First-principles data

ωB97M-V/SMD//B3LYP-D4 run on Ti–O bond scission in Ti(OH)3-OTi(OH)3, a molecular model of TiO2, via acidic hydrolysis with H3O⁺ in water, 3 extra explicit H2O, [etchant] = 1 M, hydrolysis pathway (remark: this method missed its lab check; the metal has fewer neighbors than in many solids, so may react far more easily than its film; the metal may hold too few waters; ωB97M-V's barriers on metals are below measured ones; forms with a further bridge, which can be much lower, were left out) finished: ΔG‡(25 °C, largest rise from reactants or any earlier minimum) = 39.9 kJ mol⁻¹
PBE0-D3(BJ)/SMD//B3LYP-D4 run on neutral aqueous hydrolysis of Ge(OH)F2–SiH3 (a cluster mimicking SiGe) at the Ge–Si bond, associative reaction in pure water with 3 more waters included explicitly, alternative to the lowest route found (remark: this method missed its lab check; rough, as a constrained structure stands in for a saddle; ωB97M-V's barriers for Ge and SiGe are far above those from measured etch rates) finished: ΔG‡(25 °C, largest rise from reactants or any earlier minimum) = 185.7 kJ mol⁻¹
ωB97M-V/SMD//B3LYP-D4 run on aqueous cleavage of the Si-B bond of SiH2(OH)-BH3⁻ (a cluster model of boron-doped silicon) by acid hydrolysis with H3O⁺, 3 more waters included explicitly, 1 mol dm⁻³ etchant, proceeds directly with no adduct (remark: this method missed its lab check; probably too high, as the hydronium must stay beside the bond) finished: ΔG‡(25 °C, largest rise from reactants or any earlier minimum) = 71.7 kJ mol⁻¹, lg(k/s⁻¹) per bond from Eyring theory at 25 °C and c(etchant) = 1 mol/L = 0.2, log k2 (Eyring, per bond, k2 in M⁻¹ s⁻¹, 25 °C, infinite dilution) = 0.2
LC-ωPBE-D3(BJ)/SMD//B3LYP-D4 run on the aqueous cleavage of the Si-Br bond of SiH2(SiH3)-Br (a cluster model of silicon after a halogen's etch) by water (helped by HF), 3 further explicit waters, etchant at 1 mol/L, associative path (remark: this method missed its lab check; another of the molecules may react from a side branch more easily; rough, as its top isn't a saddle) finished: ΔG‡(25 °C, largest rise from reactants or any earlier minimum) = 31.6 kJ mol⁻¹, lg(k/s⁻¹) per bond from Eyring theory at 25 °C and c(etchant) = 1 mol/L = 7.3
LC-ωPBE-D3(BJ)/SMD//B3LYP-D4 run on neutral aqueous hydrolysis of Zn(OH)(H2O)2–TeH (a cluster mimicking ZnTe) at the Zn–Te bond, neat H₂O, hydrolytic route, 3 added explicit H₂O (remark: this method missed its lab check; the vibrations don't confirm a saddle; the metal has fewer neighbors than in many solids, so may react far more easily than its film; the metal may hold too few waters; ωB97M-V's barriers on metals are below measured ones) finished: ΔG‡(25 °C, largest rise from reactants or any earlier minimum) = 49.5 kJ mol⁻¹, log10 k (Eyring, per bond, k in s⁻¹, 25 °C, pure water) = 4.1
ωB97M-V/C-PCM//B3LYP-D4 run on Sn–O bond cleavage in the tin silicate cluster model SnF3–OSi(OH)3 by HF with H3O⁺ in aqueous solution, +3 explicit H2O, 1 M etchant in already associated form, alternative to the lowest route found, entering ligand binds the metal first (remark: this method missed its lab check; the metal has fewer neighbors than in many solids, so may react far more easily than its film; the metal may hold too few waters; ωB97M-V's barriers on metals are below measured ones; forms with a further bridge, which can be much lower, were left out) finished: ΔG‡(25 °C, largest rise from reactants or any earlier minimum) = 40.0 kJ mol⁻¹
r²SCAN-D4/SMD//B3LYP-D4 run on OH⁻-induced Si–Si cleavage of SiH2(SiH3)-SiH3 in water (cluster model for Si), with 2 extra explicit water molecules and 1 M etchant, via an associative route (remark: this method missed its lab check) finished: ΔG‡(25 °C, largest rise from reactants or any earlier minimum) = 41.1 kJ mol⁻¹, lg(k/s⁻¹) per bond from Eyring theory at 25 °C and c(etchant) = 1 mol/L = 5.6
r²SCAN-D4/SMD//B3LYP-D4 run on aqueous oxidation of the Si-P bond of SiH2(OH)-PH2 (a cluster model of phosphorus-doped silicon) by ClO⁻, stepwise oxidation mechanism, 3 additional explicit waters, etchant concentration 1 mol/L (remark: this method missed its lab check; only the oxidant's O transfer was searched, and its Cl transfer may be much faster) finished: ΔG‡(25 °C, largest rise from reactants or any earlier minimum) = 31.0 kJ mol⁻¹, lg(k/s⁻¹) per bond from Eyring theory at 25 °C and c(etchant) = 1 mol/L = 7.4